DFT results

Crystal; Case; Method; Remark; Theoretical VBM–CBM gap (counting any defect levels) [eV]
Y,Nb-codoped polar orthorhombic ZrO2 (Pca2₁) with 3.12% Y and 3.12% Nb on the cation sites; stress-free, one quasi-random Zr30YNbO64 cell; LDA; not checked against measurements; 3.2
polar orthorhombic (Pca21) ZrO2 with Ge on 6.25% of the cation sites; clamped to the polar phase's (001) plane at -1% biaxial strain, in its own lowest orientation, one quasi-random Zr30Ge2O64 cell; HSE06 on r2SCAN+rVV10 geometries; not checked against measurements; 5.4